* S3SeZn4 (space group No. 215), Fe_Zn center, chemically ordered alloy: r2SCAN meta-GGA Fe–S nearest-neighbour bond length for charge +1 2.31 Å, iron displacement from the lattice site in the +1 charge state 0.01 Å, Fe–S nearest-neighbour bond length for charge 0 2.35 Å, iron displacement from the lattice site in the 0 charge state 0.04 Å, Fe–S nearest-neighbour bond length for charge -1 2.32 Å, iron displacement from the lattice site in the -1 charge state 0.04 Å